Computed values

## NiCl2(10-14), ligand transfer Cl* + Sn(acac)2 → acac* + SnCl(acac), which hands acac to a top Ni atom (originally bonded to 5 Cl), 1.44 nm² cell
HSE06-D3(BJ)//r²SCAN+rVV10 results
remark: r2SCAN+rVV10 missed its lab check on barriers; a lower path may exist; crowded by its periodic images; no saddle was found; the barrier may be largely the molecule's release from another site
E(TS) − E(adsorbed state): 1.25 eV

## reaction 1/2 [RuCl2(CO)3]2(g) + H2O(g) → Ru(s) + CO2(g) + 2 CO(g) + 2 HCl(g)
ωB97M(2) with measured sublimation enthalpies results
remark: the same calculation in ωB97M-V missed its lab check
ΔH_298K for the reaction: 2.07 eV

## HfZrO4 (space group Pc), nearest-neighbor Si_Hf–V_O pair, polar orthorhombic phase, Hf and Zr in alternate (001) planes, charge -1, spin 1/2, on the O site with 2 Hf and 1 Zr at a mean 2.11 Å, about C1 symmetry, nucleus: Zr with 7 O at 2.09 to 2.29 Å, 3.12 Å from the atom with the most spin
HSE06 results
f-projected spin magnetization within the atom's PAW sphere: 0.001 electrons

## oxidation of the Ge–Si bond in Ge(OH)3-SiH3 (a cluster model of SiGe) by aqueous H2O2 in the presence of F⁻, 3 further explicit waters, etchant at 1 mol/L, its parts already together, multistep oxidation
LC-ωPBE-D3(BJ)/SMD//B3LYP-D4 results
remark: this method missed its lab check
ΔG_IM3 relative to the separated reactants, broken bond left unreplaced, 25 °C: -10.4 kJ mol⁻¹
Gibbs free energy of the fourth transition state (Si-F bond cleavage) relative to the separated reactants at 25 °C: 47.2 kJ mol⁻¹
Gibbs energy of the fourth intermediate relative to the separated reactants (with the bond broken and nothing in its place, 25 °C): 15.4 kJ/mol
Gibbs energy of the fifth transition state relative to the separated reactants (Ge-O forms, O-O breaks and H transfer, 25 °C): 91.1 kJ/mol
free energy of the product complex with respect to the isolated reactants at 25 °C: -443.1 kJ mol⁻¹

## aqueous [Mn(SO4)2(H2O)4]²⁻, octahedral, sextet, ligand bound by 2 sulfuryl O; ligand, in any protonation state: sulfate
B3LYP-D4/C-PCM with no outer waters results
length of the O–H bond to the most positive H atom: 0.969 Å
ZPVE: 348.8 kJ mol⁻¹
number of atoms coordinated to Mn: 6

## bare Re(0001), ordered monolayer of the amine C6H7N (R-NH2 → RNH2*, R = phenyl)
optB88-vdW on rev-vdW-DF2 geometries results
remark: not checked against measurements; a small difference, which magnifies errors; at one density or more, not every molecule is bonded to the surface
ΔE_rxn per additional molecule for a coverage change from 4.36 to 5.08 nm⁻² (exothermic if negative): -0.1 eV

## NH2O⁻-induced rupture of the Si–C bond of SiF3-CH2SiH3 (a molecular model of SiC or SiCO) in aqueous media, 3 further explicit waters, etchant at 1 mol/L, associative path
ωB97M-V/SMD//B3LYP-D4 results
remark: this method missed its lab check
complexation free energy at 25 °C (reactant complex minus separated reactants): 27.0 kJ mol⁻¹
Gibbs energy change from the separated reactants to the first intermediate (adduct) at 25 °C: -51.8 kJ mol⁻¹
Gibbs free energy of TS2 (Si–O bond formation) relative to the separated reactants at 25 °C: -13.5 kJ mol⁻¹
ΔG(IM2) relative to isolated reactants (adduct, T = 25 °C): -21.5 kJ mol⁻¹
TS3 Gibbs energy vs. free reactants (3 H transfers, 25 °C): 18.3 kJ mol⁻¹
ΔG(INT3, adduct) vs. separated reactants at 25 °C: -23.1 kJ mol⁻¹

## non-crystalline Ga-Zn oxide of metal composition Ga:Zn = 5:1, Ga atom (bonded to 4 O at 1.81 to 1.86 Å) (the highest in coupling of 3 such), defect-free, quenched sample 8
LAK on r²SCAN geometries results
remark: such values missed their lab check; a learned potential made the glass
C_Q(⁷¹Ga): 10.6 MHz

## initially clean InP(110) after adsorption of 2.7 Br atoms per nm², removal of one surface atom as InBr(g), 1.47 nm² cell
HSE06//r²SCAN+rVV10 results
remark: not checked against measurements; a rebuilt layer, which a real surface needn't reach; an upper bound
energy required for removal at the least strongly held site found, any ligands being taken from the surface: 2.27 eV

## gas-phase reaction SnCl2 + CH3CH2OH → Sn(CH3CH2O)Cl + HCl
CCSD(T)//ωB97X-D3(BJ) results
enthalpy change from reactants to products at 298 K: 40.9 kJ mol⁻¹

## reaction Ir(cod)(Cp)* + O* → Ir(cyclo[CCH2CH2CHCHCH2CH2CH])(Cp)* + OH* on Ir(111) precovered with 7.4 O per nm², 1.61 nm² cell, cod: 1,5-cyclooctadiene
rev-vdW-DF2 results
remark: this method missed its lab check on clean surfaces' barriers; the barrier may be too high, as the path starts above the reactants' lowest state
transition-state energy relative to the separately adsorbed reactants: 1.51 eV

## non-crystalline In-Zn oxide of metal composition In:Zn = 5:1, In atom (with a share of the trapped electrons; neighbours O at 2.17, 2.24, 2.25 and 2.26 Å; nearest metal In at 2.86 Å; 1.8 Å from the defect) at an O vacancy with one H 2.1 Å away (charge -1; as H on metal; the missing O was bonded to 3 In; the metals nearest to the vacant site are In at 1.7 Å, In at 1.8 Å, In at 2.2 Å, In at 3.6 Å and In at 3.9 Å)
HSE06 on r²SCAN geometries results
remark: such values missed their lab check, which had only other elements; a learned potential made the glass; the structure isn't a minimum in HSE06; metals trap two of the electrons, and in HSE06 such forms are almost never as stable as charge +1; the sign means little, as η is near 1
quadrupole coupling constant C_Q of ¹¹⁵In: 198 MHz
electric field gradient asymmetry parameter: 0.95

## H interstitial in an amorphous In-Si mixed oxide (In:Si = 14:1 by moles of metal), mean over samples
DD-PBE0 + transition-state theory with r²SCAN prefactors results
remark: a learned potential made the glass; the activation energy is too high, to judge by measurements on In-Ga-Zn oxides
lg(D / cm² s⁻¹) at 100 °C, Fermi level at EC, with trapping at charge -1: -17.9
lg(D / cm² s⁻¹) at 200 °C, Fermi level at EC, with trapping at charge -1: -14.4
lg(D / cm² s⁻¹) at 300 °C, Fermi level at EC, with trapping at charge -1: -12.2
lg(D / cm² s⁻¹) at 400 °C, Fermi level at EC, with trapping at charge -1: -10.6

## B4 ZnO, Pb_Zn defect, net spin 1 μB at charge +1 and 0 μB at charge 0
DD-r²SCAN + one-dimensional multiphonon theory with HSE06 coupling results
remark: such values missed their lab check badly, and real capture can be far faster
σn (direct multiphonon, 300 K, q = +1): 2.5e-14 cm²

## dissociation of aqueous [TaO(C2HO4)(C2O4)(H2O)2] into H⁺ and [Ta(C2O4)2(OH)2(H2O)]⁻, ligand, in any protonation state: oxalate
ωB97M-V/SMD//B3LYP-D4 with 12 explicit outer waters plus a DLPNO-CCSD(T) correction found without them results
remark: the same calculation in ωB97M-V/SMD missed its lab check; the method's mean absolute error on like measurements is 1.9 log units
acidity constant pK_a at 25 °C: 3.7

## free-standing 2H-MoSe2 monolayer with an Pd interstitial inside the layer
HSE06 results
remark: the defect holds the carrier little better than the perfect sheet does; the same atoms are lower as another defect; such values missed their lab check
(-/2-) CTL above the VBM: 2.32 eV
(-/2-) CTL below the CBM: -0.34 eV
position of the -1/-2 defect transition level relative to E_vac: -3.40 eV

## H_i close to the Si(001)–Si2N2O boundary, 0.5 Å into the Si from interface 1, bonded to 1 Si at charge +1, bonded to 1 Si at charge -1
TASK results
remark: one site in one model; a metastable level in HSE06; includes a wider rearrangement of the stack; the same calculation in HSE06 missed its lab check
(+1/0) charge transition level above the Si VBM: 0.71 eV

## Zn2SnO4 (P4122) with In on 12.5% of the Zn sites (3.1×10²¹ cm⁻³), periodic array of neutral dopants, site beside 4 O, at the undoped r2SCAN lattice, site symmetry 2, no spin-orbit coupling
TASK on r²SCAN geometries results
remark: not checked against measurements; another form is close in energy, and other methods may prefer it
rigid-band Fermi level above the CBM of the pristine host at the same electron density: 1.801 eV
g(EF) of the undoped host in the rigid-band model at equal electron concentration: 3.8e+21 per eV per cm³

## the aqueous equilibrium [Pd(C2H3O2)(H2O)3]⁺ + C2H3O2⁻ ⇌ [Pd(C2H3O2)2(H2O)2] + H2O, ligand, in any protonation state: acetate
ωB97M-V/SMD//B3LYP-D4 with 12 explicit outer waters plus a DLPNO-CCSD(T) correction found without them results
remark: the same calculation in ωB97M-V/SMD missed its lab check; the method's mean absolute error on like measurements is 2.3 log units
log10 of the association constant at 25 °C: 1.3

## hydroxylated monoclinic HfO2(-111), with 2.3 terminal OH and 2.3 bridging OH per nm², band of the Ta-Cl stretch of Cl bonded to Hf and Ta (mixed with the Ta-Cl stretch of Cl bonded to Ta; one mode per cell) at the reacting site after the step O-H* + TaCl5 → O-TaCl4* + HCl, 1.3 nm² cell
rev-vdW-DF2 results
remark: such values missed their lab check in r2SCAN+rVV10; the product may have lower forms; less sure, as it couples to atoms that were held
harmonic frequency: 309 cm-1

## InP:N (F-43m, [N] = 1.2×10²¹ cm⁻³, 6.25% of the P sublattice), periodic array of neutral dopants, at the undoped r2SCAN+rVV10 lattice, no spin-orbit coupling
HSE06 on r²SCAN geometries results
remark: this method missed its lab check
computed doping-induced change in the separation of the host-like conduction and valence band edges: -0.524 eV

## V at the Σ11 (113)[1-10] symmetric tilt grain boundary in fcc Rh, most stable site, one solute atom per 0.84 nm²
r²SCAN results
distance from the V solute to the nearest Rh atom: 2.44 Å
Bader charge of the vanadium solute: 1.29 e
Voronoi cell volume of the V solute: 13.4 Å^3

## Ga2O3 with an amorphous structure, Ga atom (bonded to 4 O; 3.66 Å from the defect) at an O vacancy holding two H (charge 0; as two H on metals; the missing O was bonded to 3 Ga; nearest metals Ga at 1.7 Å, Ga at 2.1 Å, Ga at 2.9 Å, Ga at 3.2 Å and Ga at 3.5 Å)
HSE06 on r²SCAN geometries results
remark: such values missed their lab check; a learned potential made the glass
C_Q(⁷¹Ga): -25.3 MHz

## C-type Y2O3, nearest-neighbor Ge_Y–V_Y pair, charge -2, on the Y site with 6 O at 2.28 Å and the Y site with 6 O at 2.25 to 2.33 Å, atom: Ge with 4 O at 1.76 to 1.82 Å, part of the defect
PBEsol ΔSCF on r²SCAN geometries results
remark: such values missed their lab check
ΔEB(Ge 2p) relative to Ge_Y (q = +1): -0.78 eV